{"compound": "Ru3Al", "space_group": "Fm-3m", "system": "neutral Al vacancy, 32-atom cell", "method": "r²SCAN", "D(E) averaged from about 0.4 eV below to about 0.4 eV above E_F [states/eV per atom]": 1.086}
{"compound": "CaO6PbRu2", "space_group": "I-42m, #121", "method": "LDA", "D(E) averaged from about 0.4 eV below to about 0.4 eV above E_F [states/eV per atom]": 0.723, "DOS spin polarization near E_F [%]": -15.44, "largest single-site spin moment (m_max) [μ_B]": 0.622}